Computed values

LDA gives an orthorhombic ordered Sn$_{0.5}$Ge$_{0.5}$O$_2$(010) slab in Cmmm (thickness t = 6.6 Å) an E$_{vac}$ − E$_{VBM}$ of 8.02 eV. LDA gives the (100) surface of CoNiSi4 in Pmmn (5.6 Å film) (remark: doubtful: it includes the strain energy of another functional's geometry) a γ$_{surf}$ of 2.06 J/m². PET-OMat-S (machine-learned potential) predicts that monoclinic Tl$_3$AsSeS$_2$ in Cm has a shear modulus (VRH average) of 5.20 GPa, a Young's modulus E in the Hill approximation of 13.61 GPa, a highest phonon frequency at q = 0 for the cell used in the calculation of 338.0 cm^-1, a Hill-averaged Poisson ratio of 0.309, an aggregate compressional wave velocity V$_P$ of 1.690 km/s and a shear sound speed (polycrystalline) of 0.889 km/s. LDA predicts that an orthorhombic nickel germanide(010) slab (thickness t = 5.2 Å) has a workfunction of 4.77 eV. GLLB-SC gives monoclinic TeSe$_5$ in C2 a calculated minimum direct band gap of 0.668 eV. PET-OMat-S (machine-learned potential) gives a cubic MgTiAgTl(110) slab in F$\bar{4}$3m (thickness t = 7.2 Å) a γ$_{surf}$ of 0.75 J/m². MACE-MPA-0 (machine-learned potential) predicts that a nanosheet of SnPb$_3$Se$_4$ has an E$_{mix}$ (reference: SnSe and PbSe sheets of the same type) of -2.325 meV/atom. r²SCAN gives a neutral missing N atom (next to 1 Ge and 2 Si) in trigonal ordered Ge$_{1.5}$Si$_{1.5}$N$_4$ in P31c (28-atom simulation cell) an average outward displacement of the defect's nearest neighbors of -0.058 angstrom and a largest atomic shift in the host crystal of 0.222 angstrom. vdW-DF-cx gives neutral interstitial P in cubic In$_4$N$_3$P in P$\bar{4}$3m (32-atom simulation cell) (remark: doubtful) a net magnetic moment of the simulation cell (spin only) of 0.002 μB and a maximum spin magnetic moment on a single atom of 0.000 μB. PET-OMAD-S (machine-learned potential) predicts that a rhombohedral ScTlSe$_2$(11$\bar{2}$0) slab in R$\bar{3}$m (thickness t = 7.8 Å) has a γ$_{surf}$ of 0.52 J/m². GGA-PBE gives tetragonal SrCaScVO$_6$ in I$\bar{4}$ a highest phonon frequency at q = 0 for the cell used in the calculation of 770.6 cm^-1. GGA-PBEsol gives the (110) face of K4PtNiH4 in P4/mmm (8.5 Å film) an electron affinity of 2.21 eV. r²SCAN gives a sheet of PdNb2S6 an a of 3.290 angstrom, a cell parameter along the b axis of 18.24 angstrom and a separation of the outermost nuclei along the surface normal of 3.631 angstrom. GGA-PBE predicts that the (101) face of HfNbO4 in P4/mmm (5.8 Å film) has an average distance from each atom to its closest neighbor of 2.111 angstrom, a height difference between the highest and lowest nuclei in the film of 4.405 angstrom and a closest atom–atom distance of 2.047 angstrom. revPBE predicts that copper (Cu) has a DOS within ~0.2 eV of E$_F$ of 0.295 states/eV per atom and an avg. Fermi velocity v$_F$ of 11.04 10⁵ m/s. GGA-PBEsol predicts that an orthorhombic InGaAlSb$_3$(100) slab in Imm2 (thickness t = 4.4 Å) has an E$_{vac}$ − E$_{VBM}$ of 4.86 eV. PBEsol+U gives a rutile-type manganese(II) fluoride(001) slab (thickness t = 5.0 Å) (remark: not the ground state) an electron affinity of 2.29 eV. GGA-PBEsol predicts that a neutral missing Ir atom in tetragonal WIrO$_6$ in P4/mmm (32-atom cell, μ$_i$ = μ$_i$(pure element)) (remark: doubtful: it includes the strain energy of another functional's geometry) has a defect formation energy of 9.73 eV. SevenNet-0 (machine-learned potential) predicts that a scheelite-type zirconium silicate(001) slab (thickness t = 13.3 Å) has a γ$_{surf}$ of 0.82 J/m². r2SCAN+SOC predicts that Pb substituting for Ta (site 2 of 2) in Ta3NbC4 in Cmmm (1 in 12) (remark: doubtful: it includes the strain energy of another functional's geometry) has a substitution energy of 8.21 eV. MACE-MPA-0 (machine-learned potential) gives a sheet of WMoTe4 in Pmn21 (1 layer) (remark: doubtful: it includes the strain energy of another functional's geometry) an E$_{form}$ of -0.20 eV/atom. HSE03 predicts that trigonal ordered WS$_{1.5}$Se$_{0.5}$ in P3m1 has a calculated largest E$_g$ near the Fermi energy of 1.178 eV and a calculated HOMO-LUMO gap of 1.178 eV. PET-OMat-S (machine-learned potential) gives Sb substituting for Si in Sn3Ge2Si in P3m1 (1 in 4) a substitution energy of 0.02 eV. WC predicts that Li substituting for Be in α-quartz beryllium fluoride (16.7% Li-doped) has a net magnetic moment of the simulation cell (spin only) of 1 μB and a maximum spin magnetic moment on a single atom of 0.189 μB.